First-principles data

[the mean of r²SCAN and BEEF-vdW] O₂ on 1 ML Rh/Pt(111) (clean surface): O2 dissociation barrier = 0.00 eV, O2 dissociative adsorption energy = -4.70 eV, work function before O2 arrives = 5.24 eV
[kinetic Monte Carlo on PET-MAD (a learned potential)] oxygen on the (110) face of niobium after a 100-langmuir dose of O₂ at 350 K: oxygen coverage = 0.89 ML
[HSE06 (our DFT code)] O₂ on pristine Ti(0001): O2 dissociation barrier = 0.00 eV, O2 dissociative adsorption energy = -12.88 eV, work function before O2 arrives = 4.64 eV
[HSE06 (CP2K, on relaxed structures, arrangements: 3)] across-type hop 12 of one Si atom along Si²⁺–O–C at the Si(110)–SiO₂ boundary (model D, 134° Si–O–Si bridge with its Si³⁺ replaced by C): formation energy relative to the atom in crystalline Si = 2.49 eV
[a tunnelling model on HSE06 + SOC] a-Zr₀.₅₀Si₀.₅₀/Si contact sample 2 with interstitial P in the film (site 2, neighbors: 3 Zr, 3 Si): log10 of the contact resistivity in Ω cm² = -8.72
[r²SCAN (our DFT code, on VASP's structure, spin orbit: False)] As_Si at the a-Pt₀.₅₀Si₀.₅₀/Si contact (plane 2, site 4, 4 Si neighbours, sample 2): segregation energy from the bulk = -0.97 eV, shift of the electron barrier = -0.389 eV
[PET-MAD (a learned potential, grain ang: 20, relaxed ang: 15)] Σ9(114) CSL boundary in copper in its second atomic arrangement: boundary energy = 0.729 J/m², excess volume = 0.255 Å
[LDA (VASP, on a learned potential's structure, mesh ang: 32)] a Σ13(134) grain boundary in Mo with its roomy atom taken out and its tight atom taken out: segregation energy per defect = -2.60 eV, boundary energy = 2.355 J/m²
[r²SCAN (VASP, on a learned potential's structure, cutoff ev: 450, mesh ang: 32)] Σ19(331) boundary in iridium with phosphorus occupying interstitial position 1: segregation energy per defect = -2.35 eV, boundary energy = -0.89 J/m²
[LDA (SIESTA, on a learned potential's structure, single-ζ)] a Σ17(530) grain boundary in Mo with O for its roomy atom: specific resistance = 1.015 fΩ m²
[HSE06 (our DFT code, on a learned potential's structure, coarse mesh)] a (11-23) grain boundary in Ru with S in hole 2: segregation energy per defect = -2.58 eV
[r²SCAN (VASP, on a learned potential's structure, cutoff ev: 450, mesh ang: 32, semicore: True)] C-doped Mo Σ13(510) GB (C_i at site 1 + C_Mo at the tight site): segregation energy per defect = -1.51 eV, boundary energy = 0.0600 J/m²
[HSE06 (VASP, unrelaxed)] C for Ge in the film (site 24, with 7 Ti as neighbours) at a contact of amorphous Ti0.50(Si,Ge)0.50 on Si0.5Ge0.5, wide sample 6: segregation energy from the bulk = -0.06 eV, shift of the electron barrier = -0.001 eV
[DFT-r2SCAN] Sb_Si at the a-Ti₀.₅₀Si₀.₅₀/Si contact (plane 4, site 1, 4 Si neighbours, sample 14): volume added by the dopant = 9.13 Å³, energy left once the dopant is taken out = -1e-05 eV, volume change left once the dopant is taken out, in size = 0.19 Å³
[DFT-HSE06] Ge diffusion via the O–Si³⁺–O path in a-SiO₂ with an O vacancy (around site 1, ∠Si–O–Si = 115° and 127°): formation energy relative to the atom in crystalline Si = 3.12 eV
[r²SCAN (our DFT code)] O/Mo(1 ML)/Pd(111): O adsorption energy at 1/4 ML = -4.26 eV